Computed values

With PBEsol, we obtain for trigonal Ga8Sb7P in P3m1, #156 a formation energy referenced to the P63mc phases of GaP and GaSb of 21.22 meV atom⁻¹.